Simulation summary

| Crystal | Space group | Case | Functional | Remark | Result |
|---|---|---|---|---|---|
| 4H-SiC | - | Ru substitutional on Si, 4H polytype, charge -1, spin 1/2, on the hexagonal site of Si, about Cs symmetry, nucleus: Ru with 4 C at 2.00 to 2.07 Å, part of the defect and with the most spin | HSE | transition-metal guests' couplings missed their lab check; the orbital term is left out, and may be large | principal ¹⁰¹Ru hyperfine value (smallest in size) -35.1 MHz; principal ¹⁰¹Ru hyperfine value (middle in size) 48.0 MHz; principal ¹⁰¹Ru hyperfine value (largest in size) 59.4 MHz; core-polarization part of the isotropic ¹⁰¹Ru hyperfine coupling 10.1 MHz |
| InMe3 adsorbed on amorphous Ta2O5 with 4.7 OH per nm² | - | undissociated, 0.79 molecules/nm² | RPBE-D3//r²SCAN+rVV10 | not checked against measurements; partly dissociated, with a bond stretched by over 18%; distant slab atoms move, so it may depend on the cell's size; one small patch, and a learned potential made the glass; the surface is metastable, as it has a lower form | adsorption energy (negative if bound) -1.23 eV |
| TiAl3 | I4/mmm | D022 structure, shear on the (001) plane in the [010] direction, remaining stresses relaxed to zero | r²SCAN | - | true shear stress (at 21% shear strain) 16.6 GPa; true shear stress (at 22.8% shear strain) 17.0 GPa; true shear stress (at 23.6% shear strain) 16.9 GPa; true shear stress (at 24.1% shear strain) 16.6 GPa |
| cuprite (Cu2O) | - | vanadium substitutional on Cu | r²SCAN with HSE06 band edges | spin-orbit coupling matters here, and is left out; less sure for a partly filled d or f shell; this method missed its lab check | transition level above valence band (+2/+1) 0.44 eV; transition level below conduction band (+2/+1) 1.60 eV |
| adsorbed bismuth cluster of 3 atoms on single-layer MoSe2 | - | lowest-lying isomer found, unreacted with the support | rev-vdW-DF2 | the same calculation in r2SCAN+rVV10 missed its lab check | binding energy per atom against isolated adatoms (positive if bound) 1.59 eV; energy to detach one atom as an isolated adatom 2.21 eV; binding energy per atom against free atoms (positive if bound) 2.00 eV |
| amorphous In-Ga-Zn oxide (In:Ga:Zn = 10:1:1) | - | O atom (bonded to 2 In and 1 Zn; 3.95 Å from the defect) at an O vacancy (charge 0; the missing O was bonded to 4 In; nearest metals In at 1.8 Å, In at 2.0 Å, In at 2.4 Å, In at 2.7 Å and In at 3.9 Å) | LAK on r²SCAN geometries | such values missed their lab check; a learned potential made the glass | quadrupole coupling C_Q of ¹⁷O 2.64 MHz |
| polar orthorhombic (Pca21) ZrO2 | - | (011) film at -1% biaxial strain | r²SCAN+rVV10 | - | mean Bader charge of O -1.34 e |
| an extra Ni atom in amorphous ZrSiO4 | - | charge 0, mean over cells | r²SCAN | not checked against measurements; a learned potential made the glass | barrier to migrate 10 Å from its lowest site 1.86 eV |
| InN (P63mc) with O on 1.39% of the N sites (4.5×10²⁰ cm⁻³) | - | periodic array of neutral dopants, at the undoped r2SCAN lattice, no spin-orbit coupling | LAK on r²SCAN geometries | the same calculation in HSE06 missed its lab check | optical effective mass along c (undoped host with as many electrons in rigid bands) 0.307 m_e; optical effective mass perpendicular to c (undoped host with as many electrons in rigid bands) 0.334 m_e |
| InGaZnO4 in the amorphous state | - | In atom (bonded to 6 O; 3.98 Å from the defect) at an O vacancy with one H 3.4 Å away (charge -1; as H on metal; the missing O was bonded to 3 In and 1 Ga; the metals nearest to the vacant site are Ga at 1.5 Å, Zn at 1.9 Å, Ga at 2.2 Å, Zn at 3.2 Å and Ga at 3.3 Å) | r²SCAN | such values missed their lab check, which had only other elements; a learned potential made the glass; metals trap two of the electrons, and in HSE06 such forms are almost never as stable as charge +1; the sign means little, as η is near 1 | quadrupole coupling C_Q of ¹¹⁵In 144 MHz; field-gradient asymmetry η 0.94 |
| non-crystalline In-Zn oxide of metal composition In:Zn = 1:1 | - | O atom (bonded to 3 In and 1 Zn; 2.37 Å from the defect) at an O vacancy with one H 4.6 Å away (charge -1; as H on metal; the missing O was bonded to 3 In and 1 Zn; the metals nearest to the vacant site are In at 1.7 Å, In at 2.3 Å, In at 2.5 Å, In at 2.5 Å and Zn at 3.5 Å) | r²SCAN | not checked against measurements; a learned potential made the glass; it may ionize in a larger cell; metals trap two of the electrons, and in HSE06 such forms are almost never as stable as charge +1; without the cell's charged background, about 0.2 eV higher per unit of positive charge; with the core hole its sign may differ | initial-state O 1s binding-energy shift (relative to its element's mean in the defect-free film) -0.08 eV; initial-state O 1s binding-energy shift (relative to the same atom without the defect) -0.01 eV |
| substitutional Mn on an Si site at the coincidence interface between tetragonal MoSi2(110) and O-terminated α-quartz SiO2(0001) | - | most compressed Si site, solute density 1/1.59 nm⁻², coincidence cell 9:7, twist 19°, ε(SiO2) = 4.4%, 4% | r²SCAN | not checked against measurements; an idealized interface, with no sites tried inside the SiO2; the partner has distorted | segregation energy from a substitutional site in bulk MoSi2 (negative if bound) 0.29 eV |